Simulation summary

HSE06-D3(BJ)//r2SCAN+rVV10 with a ωB97M-V cluster correction gives the reaction O-H* + Mg(EtCp)2 → O-Mg(EtCp)* + EtCpH (first ligand exchange) on α-cristobalite SiO2(101) with 4.9 single silanols per nm² (1.63 nm² cell) (remark: r2SCAN+rVV10 missed its lab check on barriers; the path ends above the lowest product, and the step's own rise may be far lower) an overall barrier E$_{b}$ (biggest climb from any state to a downstream state, up to and including desorption) of 1.13 eV. DD-RSH-CAM gives the $\mathrm{Zr_{Al}}$ defect in Ga$_{3}$AlP$_{4}$ (#215) (an ordered alloy) a shortest Zr–P separation, defect charge +1 of 2.51 angstrom, an off-center displacement of Zr (charge state +1) of 0.02 angstrom, a shortest Zr–P separation, defect charge 0 of 2.51 angstrom, an off-center displacement of Zr (charge state 0) of 0.02 angstrom, a shortest Zr–P separation, defect charge -1 of 2.51 angstrom and an off-center displacement of Zr (charge state -1) of 0.02 angstrom. RPBE//rev-vdW-DF2 predicts that the reaction Rh(CH2CHCH2)(CO)2* → Rh(CO)2* + CH2CHCH2* on Si-terminated MnP-type RhSi(011) (axes b < a < c) precovered with 20.2 Rh per nm² (1.58 nm² cell) (remark: an adsorbed state may be short-lived; it may split as it lands; the surface itself rearranges; the top lies below the separated reactants or products) has an E$_{a}$ from the adsorbed reactant of -0.10 eV. DD-PBE0 on HSE06 geometries predicts that the $\mathrm{Si_{Al}}$–$\mathrm{Ca_{Al}}$ complex in wurtzite aluminum nitride (#186) (charge +1, spin 1/2, about C1 symmetry, nucleus: Al with 4 N at 1.86 to 1.90 Å, 1.9 Å from the atom with the most spin, the higher in isotropic coupling's size of 2 such) (remark: the isotropic part lacks core polarization) has a ²⁷Al isotropic hyperfine coupling constant of -28.3 MHz and an axial part b of the aluminum-27 hyperfine interaction (A∥ = A$_{iso}$ + 2b) of 0.86 MHz.